Simulation summary

Crystal; Symmetry; System; Functional; Result
IrAsSe; P213; -; r2SCAN; compression modulus 168 GPa
CsCl-type NiGa; -; -; PBEsol; compression modulus 178 GPa
Mn3FeSi4; R3, No. 146; dilute limit of Tl doping; r2SCAN; "dilute heat of solution of Tl 3.48 eV; Tl solution enthalpy at saturation 3.48 eV; V(cell with one Tl solute) − V(pristine cell) 14.5 Å^3"
Ca7Ag16HgTe16; C2, No. 5; -; PBEsol; calculated bandgap energy 0.00 eV
FePd2Pt2; C2/m, No. 12; -; r2SCAN; "G-modulus 67 GPa; elastic modulus 182 GPa"
NiZr(BO3)2; R-3, No. 148; -; r2SCAN+U; "G-modulus 83 GPa; elastic modulus 214 GPa"
Fe14AlSi; P4/mmm, No. 123; -; r2SCAN; "maximum magnetic moment on an individual atom 2.94 μ_B; net magnetization 2.24 T; absolute spin polarisation at the Fermi level 39 %; lowest energy among non-FM spin configurations, referenced to FM 75 meV per magnetic atom"
Cs2CdSnO4; I-4, No. 82; -; r2SCAN+rVV10; formation energy -1.64 eV per atom
BaLa2ZnO5; I4/mcm, No. 140; (112) surface; the study of adsorption in HSE06 (starting from r2SCAN's structures); HSE06 adsorption energy of CO -0.98 eV
SrLaTa2O3N3; Pc; -; r2SCAN+rVV10; net magnetization 0.00 Bohr magnetons per atom
MnAl15Sb12As4; R3m, No. 160; -; r2SCAN+rVV10; formation energy -0.27 eV per atom
Zr2Mn3Ni; R-3m; (12-32) surface; r2SCAN; E_vac − EF 3.75 eV
rock-salt YO; -; treated as non-magnetic; r2SCAN+rVV10; "density 6.37 g/cm^3; E_coh 6.67 eV per atom; Fermi-level density of states 0.384 per eV per atom"
BiCuTe2; Pnma, No. 62; -; r2SCAN+rVV10; "density 7.30 g/cm^3; energy above the lowest-energy combination of other phases 49 meV per atom; E_coh 3.04 eV per atom"
Ho3CoO6; Cmc21, No. 36; -; r2SCAN+rVV10; "electron density-of-states effective mass 18.83 m_0; m*_DOS,h 15.36 m_0; smallest splitting between the lowest and next conduction bands near the conduction band minimum 0.00 eV; lightest principal electron mass 42.73 m_0; absolute CBM offset between spin channels 3.01 eV; CB to CB+1 separation ΔE at the CBM k-point 0.16 eV"
Ti3IrN; Imma; -; r2SCAN; "density 8.56 g/cm^3; energy above the lowest-energy combination of other phases -41 meV per atom; E_coh 6.50 eV per atom; Fermi-level density of states 0.34 per eV per atom"